- rhombohedral Ag3 S8 Ti3 [R-3m, #166]: r2SCAN meta-GGA lattice constant a 7.185 Å, lattice constant c 18.86 Å
- tetragonal Al4 Cu3 Ru1 [P4/mmm, #123], neutral Cu_Ru defect, 32-atom supercell, referenced to the pure elements: TM (remark: doubtful: it includes the strain energy of another functional's geometry) defect formation energy 0.98 eV
- tetragonal Cr1 Ir6 Ru1 [P4/mmm, #123], Ag_Ir defect (site 1 of 2), 1 of 24 replaced: r2SCAN meta-GGA substitution energy 1.76 eV
- tetragonal Ge3 Si1 Sn2 [I-4m2, #119], (1 0 0) slab, slab thickness 4.2 Å, H-passivated: HSE06 hybrid DFT calculated smallest direct gap 1.810 eV